Calculated properties

Crystal & Theory & Remark & Result & expt. \\
\hline
Pm-3m AuZn(110) on F-43m CdSe(110) & r2SCAN+rVV10 with HSE06 band edges & this method failed a lab check: a barrier's change between two metals on one substrate & n-type barrier height 0.20 eV; p-type barrier height 1.19 eV & - \\
CdS (10-10) covered by Rh & r2SCAN with HSE06 band edges & this method failed a lab check: a barrier's change between two contacts on one III–V crystal; this method failed a lab check: a barrier's change between two nitrides or other such compounds on Si or Ge & n-type barrier height -0.04 eV; p-type barrier height 2.21 eV & Rh on CdS: Schottky barrier for electrons 1 eV (in air) \\
cubic CoSi (100)/trigonal SrZn$_{2}$As$_{2}$ (0001) stack & r2SCAN+rVV10 with HSE06 band edges & this method failed a lab check: a barrier's change between two metals on one substrate & n-type barrier height 0.66 eV; p-type barrier height 0.42 eV & - \\
cubic TiC (100)/orthorhombic Ca$_{2}$Si (100) stack & r2SCAN+rVV10 with HSE06 band edges & this method failed a lab check: a barrier's change between two metals on one substrate & n-type barrier height 0.81 eV; p-type barrier height -0.13 eV & - \\
C15 PrMg$_{2}$ (110)/cubic CdSe (110) stack & r2SCAN+rVV10 with HSE06 band edges & this method failed a lab check: a barrier's change between two metals on one substrate; 4f levels left out & n-type barrier height -0.33 eV; p-type barrier height 1.72 eV & - \\
Zn (0001)/single-layer ZrSe$_{2}$ contact & r2SCAN+rVV10 with HSE06 band edges & this method failed a lab check: a barrier's change between two contacts, against spectra & n-type barrier height 0.237 eV; p-type barrier height 0.806 eV & - \\
amorphous AlTaO4 on Ge7Sn & r2SCAN with hybrid band edges & a learned potential made the glass; this method failed its lab check & electron injection barrier 2.465 eV; hole injection barrier 3.878 eV & - \\
P213 PtAl(110) on Pnma SrZrO3(001) & r2SCAN+rVV10 with HSE06 band edges & this method failed a lab check: a barrier's change between two metals on one substrate & n-type barrier height 0.92 eV; p-type barrier height 4.39 eV & - \\